{"formula": "triclinic Pd8SnAs2 (palladium tin arsenide)", "sg": "P-1", "xc": "DFT-r2SCAN", "lattice constant a [angstrom]": 4.801, "unit-cell parameter b [angstrom]": 5.714, "lattice parameter c [angstrom]": 7.266}
{"formula": "tetragonal ordered AlP0.8Sb0.2", "sg": "I-4", "xc": "DFT-r2SCAN", "lattice constant a [angstrom]": 8.865, "lattice parameter c [angstrom]": 5.614}
{"formula": "T′-lanthanum copper oxide", "sg": "I4/mmm", "case": "La-site Mo, 1 of 10 replaced", "xc": "DFT-PBEsol", "lattice constant a [angstrom]": 3.969, "lattice parameter c [angstrom]": 12.26, "average distance from the impurity site to the 4 nearest atoms [angstrom]": 1.874, "per-atom volume change ΔV/V_0 [%]": -1.527}
{"formula": "orthorhombic Mg-Ni-Zn compound Mg4NiZn", "sg": "Fmmm", "xc": "DFT-PBEsol", "lattice constant a [angstrom]": 8.995, "unit-cell parameter b [angstrom]": 9.012, "lattice parameter c [angstrom]": 10.82}
{"formula": "hexagonal Mg-Ru-Pd-Sn compound Mg3RuPd2Sn3", "sg": "P-62m", "case": "Sn-site Bi, 1 of 9 replaced", "xc": "DFT-r2SCAN", "lattice constant a [angstrom]": 7.535, "lattice parameter c [angstrom]": 3.464, "average distance from the impurity site to the 4 nearest atoms [angstrom]": 2.861, "per-atom volume change ΔV/V_0 [%]": 2.140}
{"formula": "triclinic Ge2SbSe3", "sg": "P-1", "case": "Ge-site As (3-fold site), 1 of 12 replaced", "xc": "rVV10", "lattice constant a [angstrom]": 3.817, "unit-cell parameter b [angstrom]": 8.324, "lattice parameter c [angstrom]": 10.31, "average distance from the impurity site to the 3 nearest atoms [angstrom]": 2.528, "per-atom volume change ΔV/V_0 [%]": -0.315}
{"formula": "tetragonal Pt-Cu-Al compound Pt2CuAl", "sg": "I4/mmm", "xc": "DFT-r2SCAN", "lattice constant a [angstrom]": 4.006, "lattice parameter c [angstrom]": 6.858, "ρ [g/cm^3]": 14.51, "average nearest-neighbor distance ⟨d_NN⟩ [angstrom]": 2.637, "minimum nearest-neighbour distance [angstrom]": 2.637}
{"formula": "orthorhombic Ir-Ni-Cu compound IrNi6Cu", "sg": "Fmmm", "xc": "DFT-r2SCAN", "lattice constant a [angstrom]": 5.036, "unit-cell parameter b [angstrom]": 7.100, "lattice parameter c [angstrom]": 10.05, "ρ [g/cm^3]": 11.24, "average nearest-neighbor distance ⟨d_NN⟩ [angstrom]": 2.466, "avg. distance from Cu to its 12 NNs [angstrom]": 2.527}
{"formula": "monoclinic Mg2TaN3 (magnesium tantalum nitride)", "sg": "C2/m", "xc": "DFT-r2SCAN", "lattice constant a [angstrom]": 5.350, "unit-cell parameter b [angstrom]": 9.251, "lattice parameter c [angstrom]": 5.351, "ρ [g/cm^3]": 7.232, "average nearest-neighbor distance ⟨d_NN⟩ [angstrom]": 2.127, "β (conventional cell) [degrees]": 109.6}
{"formula": "monoclinic Lu2TiO5 (lutetium titanium oxide)", "sg": "C2/c", "xc": "DFT-r2SCAN", "lattice constant a [angstrom]": 11.42, "unit-cell parameter b [angstrom]": 5.196, "lattice parameter c [angstrom]": 7.389}
{"formula": "tetragonal Cu2AlBSe4", "sg": "I-4", "case": "B-site Ge, 1 of 4 replaced", "xc": "DFT-r2SCAN", "lattice constant a [angstrom]": 5.476, "lattice parameter c [angstrom]": 10.68, "average distance from the impurity site to the 4 nearest atoms [angstrom]": 2.503, "per-atom volume change ΔV/V_0 [%]": 4.160}
{"formula": "orthorhombic LaO2 (lanthanum oxide)", "sg": "Immm", "case": "La-site Zr, 1 of 10 replaced", "xc": "DFT-r2SCAN", "lattice constant a [angstrom]": 3.674, "unit-cell parameter b [angstrom]": 4.343, "lattice parameter c [angstrom]": 11.88, "average distance from the impurity site to the 8 nearest atoms [angstrom]": 2.229, "per-atom volume change ΔV/V_0 [%]": -4.382}